Calculated properties

We ran r²SCAN+rVV10//rev-vdW-DF2 on C2H2* -> CHC* + H* on IrSi(011) with Si termination, in the b < a < c setting (remark: the same calculation in rev-vdW-DF2 missed its lab check) and found that its activation barrier from the adsorbed reactant is 1.47 eV and its energy of the transition state relative to the gas-phase reactant is -1.13 eV.

We ran GGA-PBEsol on the band of the antisymmetric Si-Cl stretch of Cl bonded to Si (one mode per cell) at the reacting site after the step SiH2Cl2(g) → SiHCl2* + H* (at the two atoms of one dimer (bare Ge and bare Ge)) on bare Si(001)-2×1 (2.4 nm² surface cell) (remark: not checked against measurements; the product may have lower forms; rough, from few k-points) and found that its infrared intensity (per cell, summed over both in-plane directions) is 110 km/mol.

We ran LAK on r²SCAN geometries on an O atom (bonded to 2 Ga; to 2 Ga and 1 Zn without the defect; 1.43 Å from the defect) at interstitial H (charge -1; as a hydroxyl; nearest metals Zn at 2.3 Å, Zn at 2.4 Å, Ga at 2.6 Å, Ga at 2.6 Å and Ga at 2.9 Å) in a-Ga-Zn-O (cation ratio Ga:Zn = 1:2) (remark: such values missed their lab check; a learned potential made the glass; metals trap two of the electrons, and in HSE06 such forms are almost never as stable as charge +1) and found that its quadrupole coupling C_Q of ¹⁷O is -5.32 MHz.

When a free-standing (010) slab of polar orthorhombic (Pca21) HfO2 with 6 cation layers (c-axis polarization, 1 HF added to each side of the slab, in-plane cell area 26 Å²) is calculated with r²SCAN+rVV10 (remark: not checked against measurements), the surface stress along the cell's 5.04 Å edge (positive if tensile) is -2.84 N/m, the surface stress perpendicular to the cell's 5.04 Å edge (positive if tensile) is 0.59 N/m and the magnitude of the shear surface stress along the cell's 5.04 Å edge is 0.01 N/m.

We ran r²SCAN+rVV10//rev-vdW-DF2 on Al(CH3)2Br* ⟶ Al(CH3)2* + Br* at the Al-terminated (110) facet of γ-phase TiAl (remark: the same calculation in rev-vdW-DF2 missed its lab check; the slab's lower magnetic state isn't used; the top lies below the separated reactants or products) and found that its activation barrier from the adsorbed reactant is 0.12 eV and its energy of the transition state relative to the gas-phase reactant is -1.39 eV.

We ran r²SCAN+rVV10 on SiCl4 adsorbed on bare zinc-blende ZnS(110) (molecularly adsorbed at 0.82 per nm²) (remark: at best metastable, as a reacted form is lower in r2SCAN+rVV10) and found that its deformation energy of the surface is 0.03 eV, its deformation energy of the adsorbate is 0.02 eV, its interaction energy of the deformed adsorbate and surface is -0.61 eV, its nonlocal dispersion term of the adsorption energy is -0.34 eV, its zero-point energy change on adsorption is 0.01 eV and its highest harmonic wavenumber of the adsorbate is 623 cm-1.

When the reaction in which peracetic acid oxidizes the Ge–Si bond of the SiGe model cluster GeH(SiH3)F–SiH3 in water (with 3 extra water molecules treated explicitly, 1 mol L⁻¹ etchant, oxidation via a multistep mechanism) is calculated with ωB97M-V/SMD//B3LYP-D4 (remark: this method missed its lab check), the electronic energy of the reactant complex relative to the separated reactants is -35.3 kJ/mol, the electronic energy of the first transition state relative to the separated reactants (Si-O forms and 3 H transfers) is 20.0 kJ/mol, the electronic energy of the intermediate relative to the separated reactants (with the bond whole) is 12.7 kJ/mol, the electronic energy of the second transition state relative to the separated reactants (Ge-O forms, Ge-Si breaks, O-O breaks and H transfer) is 30.7 kJ/mol and the electronic energy of the product complex relative to the separated reactants is -496.6 kJ/mol.

When a Ga atom (neighbours O at 1.82, 1.86 and 1.93 Å; nearest metal Ga at 2.78 Å; 1.76 Å from the defect) with the most spin in its sphere at an O vacancy (charge +1; the missing O was bonded to 2 Ga; nearest metals Ga at 1.8 Å, Ga at 1.9 Å, Ga at 2.6 Å, Ga at 3.6 Å and Ga at 3.6 Å) in a-Ga2O3 is calculated with LAK on r²SCAN geometries (remark: not checked against measurements; a learned potential made the glass; the structure isn't a minimum in HSE06; the isotropic part lacks core polarization; this form is never the stable one in HSE06), the isotropic ⁶⁹Ga hyperfine coupling is 2097 MHz, the principal ⁶⁹Ga hyperfine value (smallest in size) is 2017 MHz, the principal ⁶⁹Ga hyperfine value (middle in size) is 2018 MHz and the principal ⁶⁹Ga hyperfine value (largest in size) is 2255 MHz.

We ran r²SCAN+rVV10//rev-vdW-DF2 on the reaction Cu(dmap)2* → Cu(CH3N(CH3)CH2CH(CH2)O)(dmap)* + H* on Al-terminated θ-CuAl2(001) precovered with 1.6 dmap per nm² (1.83 nm² cell, dmap: 1-dimethylamino-2-propoxide) (remark: the same calculation in rev-vdW-DF2 missed its lab check on clean surfaces' barriers; the surface itself rearranges; the layer rearranges into a higher form than its reference, and a lower one may exist; a lower path, on which other bonds change too, may exist; it binds differently on the clean surface) and found that its energy of the transition state less that on the clean surface, both relative to the gas is 2.08 eV.

When the product complex for the gas-phase ligand-exchange reaction MoO2F2 + AlH3 → MoH(O)2F + AlH2F (S = 0) is calculated with PBE0-D3(BJ)//ωB97X-D3(BJ) (remark: not checked against measurements), the enthalpy at 298 K relative to the separated reactants is -218.1 kJ/mol.

We ran GGA-PBEsol on polar orthorhombic (Pca21) Hf0.5Zr0.5O2 with Sr on 3.12% of the cation sites and compensating vacancies on 1.56% of the O sites ((001) film at -1% biaxial strain, one quasi-random Zr16Hf15SrO63 cell, single domain, axis 1 the long one and 3 along the polarization as counted from fluorite) (remark: not checked against measurements) and found that its elastic constant C11 is 393 GPa, its elastic constant C22 is 367 GPa, its elastic constant C33 is 375 GPa, its elastic constant C23 is 130 GPa, its elastic constant C13 is 127 GPa and its elastic constant C12 is 166 GPa.

When polar orthorhombic (Pca21) ZrO2 with Y on 6.25% of the cation sites and Nb on 6.25% of the cation sites (zero external stress, one special quasi-random Zr28Y2Nb2O64 cell, domain-wall-free switching with interchange of the spacer and polar layers) is calculated with r²SCAN+rVV10 (remark: this method missed its lab check; real films switch at far lower fields), the intrinsic coercive field from the path's steepest slope (forward) is 8.3 MV/cm and the intrinsic coercive field from the path's steepest slope (backward) is 9.4 MV/cm.

When the reaction [C2H3O2]* + MoO2Cl2 → Cl* + [C2H3O2]MoO2Cl* at a full inhibitor layer of acetic acid (bound by AcOH → C2H3O2* + ½ H2; 6.7 per nm²) on clean (111) facet of Cu (surface cell area 1.48 nm²) is calculated with r²SCAN+rVV10 (remark: not checked against measurements), the reaction energy (from the separated reactants to the adsorbed products) is -0.74 eV.

When one CH4 molecule in Si4O5N2 (amorphous) (at the bottleneck of one simulation cell, within a ring of 6 Si, 3 N and 3 O, centered 1.97 Å from the nearest atom of the unperturbed glass, shortest contact H···O 1.89 Å) is calculated with r²SCAN on r²SCAN+rVV10 geometries (remark: not checked against measurements; a learned potential made the glass), the barrier to permeation (highest point of the easiest path through the glass, relative to the free gas) is 2.65 eV and the barrier to diffusion (highest point of the easiest path through the glass, relative to the lowest site) is 2.67 eV.

When the reaction Ru(tmm)(CO)3* → Ru(CO)3* + tmm* on Ru(0001) precovered with 5.0 O per nm² (1.59 nm² cell, tmm: trimethylenemethane) is calculated with harmonic transition-state theory on optB88-vdW//rev-vdW-DF2 (remark: the same calculation in rev-vdW-DF2 missed its lab check on clean surfaces' barriers; DFT didn't follow the whole path; may be too fast, as any rise to the separated fragments isn't counted), the log10 of the forward rate constant in s⁻¹ (200 °C) is 6.0, the log10 of the forward rate constant in s⁻¹ (300 °C) is 7.2, the log10 of the forward rate constant in s⁻¹ (400 °C) is 8.0 and the log10 of the reaction probability per collision from the gas (300 °C, if the layer doesn't block it) is 0.0.

We ran harmonic transition-state theory on r²SCAN+rVV10//rev-vdW-DF2 on the reaction SiH3SiHSiH3* → SiH3SiH* + SiH3* on Ru/Si-terminated CsCl-type RuSi(110) (remark: the same calculation in rev-vdW-DF2 missed its lab check on barriers; a bond is so stretched that an adsorbate may be little more than its pieces; the surface itself rearranges; only an estimate, as no saddle converged) and found that its log10 of the forward rate constant in s⁻¹ (200 °C) is 4.9, its log10 of the forward rate constant in s⁻¹ (300 °C) is 6.2, its log10 of the forward rate constant in s⁻¹ (400 °C) is 7.1 and its log10 of the backward rate constant in s⁻¹ (300 °C, per site at unit coverages) is 5.8.

We ran r²SCAN+rVV10//rev-vdW-DF2 on the reaction CH2C(C)CH* → CH2CC* + CH* on Al-terminated RuAl(100) precovered with 1.9 tmm per nm² (1.07 nm² cell, tmm: trimethylenemethane) (remark: not checked against measurements) and found that its reaction energy (each species adsorbed separately) is 0.08 eV.

When a Si antisite on the N site neighboring interstitial H in β-silicon nitride (charge +1, spin 1/2, on the N site with 3 Si at a mean 1.74 Å, about Cs symmetry, nucleus: N with 3 Si at 1.68 to 1.73 Å, 3.12 Å from the atom with the most spin) is calculated with HSE06 (remark: this charge is never the stable one), the net p spin on the atom (in its PAW sphere) is 0.025 electrons.

We ran HSE06 ΔSCF on r²SCAN+rVV10 geometries on a surface Al atom (bonded to 3 N, and to Cl of the adsorbate; level with the adsorbate-free surface's top heavy atom; Al-N 1.84 to 1.94 Å, Al-adsorbate Cl 2.24 Å; one of 2 alike) beside intact adsorbed TiCl4 on bare AlN(10-10) (coverage 1.08 per nm²) (remark: its lab check passed, but had no case like this; partly dissociated, with a bond stretched by over 18%; its calibration, in a metal, may not carry over) and found that its core-level Al 2p3/2 binding energy (from the vacuum level of the adsorbate-free surface, calibrated to one measured line) is 78.69 eV.

When gas-phase dissociative attachment (e + HfCl2(NH2) → NH2 + HfCl2⁻) is calculated with r²SCAN-D4//ωB97X-D3(BJ) (remark: not checked against measurements), the thermochemical threshold energy at 0 K is 3.41 eV.

When the reaction C6H6 → C6H5* + H* (by C-H scission, with the H going to the surface's N) on clean TiN (100) facet (surface cell area 1.16 nm²) is calculated with r²SCAN+rVV10 (remark: not checked against measurements; its electronic state is in doubt), the reaction energy (from the separated reactants to the adsorbed products) is 0.59 eV.

We ran a mean-field microkinetic model on RPBE//rev-vdW-DF2 (worse than guessing on published processes) on thermal ALD of Mo3Si on Si-terminated Mo3Si(110) from MoF6, then SiH3Cl (doses: 10 Pa for 2 s then 100 Pa for 10 s, with 5 s purges) (remark: this model missed its lab check; some by-products' volatility is assumed; saturation is unsure, as dense layers rebuild the surface; self-limited growth, off the film's composition; the amount may depend on the film's assumed reach) and found that its net Mo growth per cycle (200 °C) is 7.5 atoms/nm², its net Si growth per cycle (200 °C) is 15 atoms/nm², its net Mo growth per cycle (300 °C) is 10 atoms/nm², its net Si growth per cycle (300 °C) is 20 atoms/nm², its net Mo growth per cycle (400 °C) is 9.0 atoms/nm² and its net Si growth per cycle (400 °C) is 18 atoms/nm².

When the reaction Al(CF3)(g) + e⁻ → Al⁺(g) + CF3(g) + 2e⁻ is calculated with r²SCAN-D4//ωB97X-D3(BJ) (remark: not checked against measurements), the thermochemical threshold energy at 0 K is 8.93 eV.

When the removal of one surface atom as H2O(g) on hydroxylated α-Al2O3(0001), with 15.3 bridging OH per nm², after adsorbing 1.5 HCl per nm² (1.37 nm² cell) is calculated with RPBE//r²SCAN+rVV10 (remark: not checked against measurements; an upper bound), the removal energy (at the easiest site found, with any ligands taken from the surface) is 0.83 eV.